Calculated properties

compound, space group, theory, remark, ΔE_mix vs. Pmmm HfGe2SiO8 and Pmmm HfSn2SiO8 [meV/atom]
orthorhombic GeHfO8SiSn, "Pmmm, orthorhombic", HSE06 hybrid DFT, doubtful: it includes the strain energy of another functional's geometry, 36.64